Computed values

## Na2PbGe2Te4 in C2/m, #12
SevenNet-0 (machine-learned potential) results
isotropic shear modulus μ (Hill approximation): 5.53 GPa
VRH Young's modulus: 15.42 GPa
Poisson's ratio ν_H in the Hill approximation: 0.394
longitudinal acoustic velocity (polycrystalline average): 2.385 km/s
v_t (polycrystal): 0.999 km/s
Debye temperature derived from elastic moduli: 108.0 K

## Zr4PtIn2Ga in I4mm, #107
PET-MAD-S 1.6 (machine-learned potential) results
isotropic shear modulus μ (Hill approximation): 35.34 GPa
VRH Young's modulus: 94.60 GPa
maximum zone-centre phonon frequency ω_max of the modelled cell: 230.9 cm^-1
ΔE vs. I4/mmm order: -0.582 meV/atom
Poisson's ratio ν_H in the Hill approximation: 0.339
longitudinal acoustic velocity (polycrystalline average): 4.055 km/s

## Mn2GeCl6 in C2/m, #12
rVV10 results
isotropic shear modulus μ (Hill approximation): 11.13 GPa
VRH Young's modulus: 28.98 GPa
largest atomic spin magnetic moment: 4.486 μ_B
Poisson's ratio ν_H in the Hill approximation: 0.302

## SmPtGe in Cmcm, #63
PET-OMat-S (machine-learned potential) results
isotropic shear modulus μ (Hill approximation): 37.96 GPa
VRH Young's modulus: 100.8 GPa
maximum zone-centre phonon frequency ω_max of the modelled cell: 216.2 cm^-1
Poisson's ratio ν_H in the Hill approximation: 0.328
longitudinal acoustic velocity (polycrystalline average): 3.673 km/s
v_t (polycrystal): 1.858 km/s

## V2CuZn in Ama2, #40
SevenNet-0 (machine-learned potential) results
isotropic shear modulus μ (Hill approximation): 23.00 GPa
VRH Young's modulus: 65.57 GPa
Poisson's ratio ν_H in the Hill approximation: 0.425
longitudinal acoustic velocity (polycrystalline average): 4.975 km/s
v_t (polycrystal): 1.792 km/s
Debye temperature derived from elastic moduli: 255.3 K

## Co5Si3 in Cmmm, #65
SevenNet-l3i5 (machine-learned potential) results
isotropic shear modulus μ (Hill approximation): 92.72 GPa
VRH Young's modulus: 243.8 GPa
Poisson's ratio ν_H in the Hill approximation: 0.315
longitudinal acoustic velocity (polycrystalline average): 6.820 km/s
v_t (polycrystal): 3.546 km/s
Debye temperature derived from elastic moduli: 536.7 K

## SrCuAs in I41md
PET-OMat-S (machine-learned potential) results
isotropic shear modulus μ (Hill approximation): 34.85 GPa
VRH Young's modulus: 86.24 GPa
elastic stiffness c11: 102.7 GPa
elastic stiffness c12: 23.47 GPa
elastic stiffness c13: 28.08 GPa
elastic stiffness c33: 132.1 GPa

## GeSiO3 in P2/c, #13
SevenNet-0 (machine-learned potential) results
isotropic shear modulus μ (Hill approximation): 26.79 GPa
VRH Young's modulus: 64.90 GPa
Poisson's ratio ν_H in the Hill approximation: 0.211
longitudinal acoustic velocity (polycrystalline average): 4.687 km/s
v_t (polycrystal): 2.835 km/s
Debye temperature derived from elastic moduli: 379.9 K